Computed values

The (012) facet of triclinic Sb$_2$S$_6$O$_{21}$ (space group No. 2) (terminated by O (out of SbSO) over SO (out of SO$_4$), 2 O, Sb (out of SbO), half a layer of O, O (out of SbO), SO, S, 3 O (out of SO$_4$), O, 3 O, O, S$_2$O$_6$, SbS (out of SbSO) and SbSO) was studied in r2SCAN+rVV10, where its filled surface states above valence top equals 0.51 eV, its empty surface states below conduction bottom equals 0.46 eV and its tensile surface stress averaged over directions equals 0.0 N/m.

The (111) facet of cubic Cu$_2$ZnO$_4$ (space group No. 227) (terminated by half a layer of Cu over O) was studied in r²SCAN, where its filled surface states above valence top equals 0.30 eV and its tensile surface stress averaged over directions equals -0.4 N/m.

Within r²SCAN, the (032) facet of triclinic CuSnF$_6$ (space group No. 2) (terminated by 3 F over CuSn) is found to have a filled surface states above valence top of 0.13 eV, an empty surface states below conduction bottom of 0.30 eV and a tensile surface stress averaged over directions of -0.1 N/m.

Within r2SCAN+U, the (100) facet of monoclinic RbMnP$_2$O$_7$ (space group No. 14) (terminated by O over PO and 2 O) is found to have a filled surface states above valence top of 0.61 eV and a tensile surface stress averaged over directions of 0.5 N/m.

Within r²SCAN, the (010) surface of CaLaFe2O6 (space group Pmn21) (ending in 2 O over Ca) is found to have a filled surface states above valence top of 0.19 eV and a tensile surface stress averaged over directions of -0.1 N/m.

The (011) facet of β-ZnC$_2$O$_4$ (terminated by O over O and C) was studied in r²SCAN, where its filled surface states above valence top equals 0.46 eV, its empty surface states below conduction bottom equals 0.30 eV and its tensile surface stress averaged over directions equals 0.3 N/m.

The (011) facet of triclinic CaSi$_2$O$_5$ (terminated by Si over O) was studied in r²SCAN, where its filled surface states above valence top equals 1.33 eV, its empty surface states below conduction bottom equals 0.22 eV and its tensile surface stress averaged over directions equals -2.9 N/m.

The (100) facet of cubic CaTiF$_6$ (space group No. 225) (terminated by F over CaTiF$_4$) was studied in r²SCAN, where its filled surface states above valence top equals 0.17 eV and its tensile surface stress averaged over directions equals 0.5 N/m.